Calculated properties

Sr₂Mg₃Rh₂ (space group C2/m) was studied in r2SCAN, where its unscreened Drude plasma energy equals 3.79 eV, its smallest principal value of unscreened ħω_p equals 3.36 eV, its first (lowest) plasmon energy equals 6.46 eV, its −Re(ε)/Im(ε) at a wavelength of 633 nm equals 0.50, its αs (opaque sample) equals 38 % and its VLT (10 nm film) equals 37 %.
Within r2SCAN, BaCa(CO₃)₂ (barium calcium carbonate) (space group C2/c) is found to have a number of 5p electrons per barium atom in filled states of 6.0, a mean energy of the filled barium 5p states measured from the valence band edge of -10.67 eV, a number of 2p electrons per carbon atom in filled states of 1.4, a mean energy of the filled carbon 2p states measured from the valence band edge of -5.93 eV, a number of 2p electrons per oxygen atom in filled states of 4.9 and a mean energy of the filled oxygen 2p states measured from the valence band edge of -3.12 eV.
Within HSE06, Am5CmN6 (space group C2/m) is found to have a computed bandgap Eg for a single spin orientation of 1.95 eV.
La2Ni3PtSb4 (space group P-4m2) was studied in r2SCAN, where its electric field gradient (EFG) Vzz at lanthanum nuclei equals 1.02 ×10²¹ V/m², its electric field gradient asymmetry η at the lanthanum nucleus equals 0.13, its absolute value of the nuclear quadrupole coupling constant of lanthanum equals 5.08 MHz and its highest La NQR frequency equals 1.09 MHz.
Within r2SCAN, Sr₂Zn₄GaAl₃ (space group P4̄m2) is found to have an unscreened Drude plasma energy of 5.92 eV, a smallest principal value of unscreened ħω_p of 5.61 eV, a first (lowest) plasmon energy of 12.21 eV, a −Re(ε)/Im(ε) at a wavelength of 633 nm of 0.16, an αs (opaque sample) of 36 % and a VLT (10 nm film) of 25 %.
BaAgZnF₆ (space group C2) was studied in r2SCAN, where its paramagnetic Curie temperature θp equals 1.5 K.
Within r2SCAN, Y₂CoRuZn (space group Imm2) is found to have a net magnetic moment μ of 0.0 μ_B/atom.
Within r2SCAN+rVV10, K2CuGeBr5 (space group Cmc21) is found to have an absolute value of the nuclear quadrupole coupling constant of germanium of 18.2 MHz and a highest Ge NQR frequency of 3.02 MHz.